Simulation summary

Ti(NH)I₄* → TiI₄* + NH* on N/Ti-terminated TiN(100)
functional: optB88-vdW//rev-vdW-DF2
remark: this method puts whole depositions too far uphill; an adsorbed state has a lower form, perhaps behind a barrier
reaction energy (each species adsorbed separately): 2.16 eV

amorphous SiO2 with 4.1 OH per nm², reaction O-[C3H9Si]* + MoCl5 → O-MoCl4* + [C3H9Si]Cl at a full inhibitor layer of (dimethylamino)trimethylsilane (bound by SiMe3(NMe2) + H* → SiC3H9* + C2H7N; 2.8 per nm²), less one molecule per cell,, 1.45 nm² cell
functional: rev-vdW-DF2//r2SCAN+rVV10
remark: not checked against measurements; one patch of a glass that a learned potential made; the slab has a lower form
reaction energy (from the separated reactants to the adsorbed products): -0.10 eV
reaction energy (from the separated reactants to the separated products): 0.08 eV

CH₃CH₂CH₂CH₂* → CH₃CH₂CHCH₂* + H* on Ru(10-15)
functional: optB88-vdW//rev-vdW-DF2
remark: not checked against measurements
reaction energy (each species adsorbed separately): -0.61 eV

the reaction Zn(C2H5)F* → ZnF* + C2H5* on Mo(110)
functional: RPBE//rev-vdW-DF2
remark: this method puts whole depositions too far uphill
reaction energy (each species adsorbed separately): -0.87 eV

conversion of surface-bound cyclo[C(CH)CHCHCHCH] to cyclo[C(C)CHCHCHCH] by O adatoms, with OH* as co-product, on Rh(111)
functional: RPBE//rev-vdW-DF2
remark: not checked against measurements
reaction energy (each species adsorbed separately): 0.34 eV

amorphous Si3N4 with 4.3 NH2 and 4.3 NH per nm², reaction [C5H7O2]* + Mo(PhEt)2 → [C5H7O2]Mo(PhEt)* + PhEt (Mo(PhEt)2 = bis(ethylbenzene)molybdenum) at a full inhibitor layer of acetylacetone (enol) (bound by Hacac + NH2* → C5H7O2* + NH3; 3.4 per nm²), less one molecule per cell,, 1.16 nm² cell
functional: r2SCAN+rVV10
remark: not checked against measurements; its edge-sharing tetrahedra may be unusually reactive; one patch of a glass that a learned potential made; the slab has a lower form
reaction energy (from the separated reactants to the separated products): 0.37 eV

clean W(110) surface, reaction C2H5O* + H2O → EtOH + OH* at a full inhibitor layer of ethanol (bound by EtOH → C2H5O* + ½ H2; 6.7 per nm²), in-plane cell area 1.48 nm²
functional: optB88-vdW//r2SCAN+rVV10
remark: r2SCAN+rVV10 missed its lab check on layers' densities and losses; the gaseous product is hardly bound there
reaction energy (from the separated reactants to the adsorbed products): -0.42 eV

reaction Ir(hfac)(CO)2* + O* → Ir(CO)2* + CF3C(O)2CHC(CF3)O* on Ir(111), hfac: hexafluoroacetylacetonate
functional: RPBE//rev-vdW-DF2
remark: this method puts whole depositions too far uphill
reaction energy (each species adsorbed separately): -0.30 eV

amorphous Si₂N₂O (1.7 NH₂/nm², 3.4 OH/nm², 3.4 NH/nm²), reaction Mo(CO)6 → Mo(CO)5* + CO, in-plane cell area 1.18 nm²
functional: HSE06-D3(BJ)//r2SCAN+rVV10
remark: not checked against measurements; its edge-sharing tetrahedra may be unusually reactive; one patch of a glass that a learned potential made; the slab has a lower form
reaction energy (from the separated reactants to the adsorbed products): 0.02 eV
reaction energy (from the separated reactants to the separated products): 0.18 eV
desorption energy of the gaseous product: 0.16 eV